DFT results

Crystal; Functional; Remark; log10(k∞,max/s⁻¹) at 200 °C; log10(k∞,max/s⁻¹) at 300 °C; log10(k∞,max/s⁻¹) at 400 °C
the gas-phase reaction Sb(nPr)3 → Sb(nPr)2 + nPr; a collision-limit estimate on PBE0-D3(BJ); not checked against measurements; -4.7; -0.3; 2.9
the gas-phase reaction LaCp2(OSiMe3) → LaCp2 + OSiMe3; a collision-limit estimate on PBE0-D3(BJ); not checked against measurements; -39.9; -29.8; -22.6